Calculated properties

Calculations on the initial uptake of bis(ethylcyclopentadienyl)ruthenium after the inhibitor bis(dimethylamino)dimethylsilane (100 Pa; a layer with a one-molecule gap in each cell wherever it stays, which leaves SiOCH with none) on Cu2O(100) with 5.6 bridging OH per nm² (a model of copper's native oxide) versus methylated amorphous SiO2 (a model of SiOCH), with 2.8 Si-CH3 and 1.4 OH per nm² (precursor at 10 Pa) with transition-state theory on optB88-vdW//r2SCAN+rVV10 (no better than guessing on published processes) (remark: r2SCAN+rVV10 missed its lab check on sticking probabilities; first steps on ideal surfaces, not a film's selectivity; one patch of a glass that a learned potential made; the limits are for a further step that takes 1 s or no time; the slab may have a lower form; this approach missed its lab check on selectivity; uptake on SiOCH may be too high; uptake on oxidised Cu is rough) yield a lower limit of log10(uptake rate on oxidized Cu / uptake rate on SiOCH) at 150 °C of 6.7 and an upper limit of the base-10 logarithm of the uptake rate on oxidised copper relative to SiOCH at 150 °C of 18.1.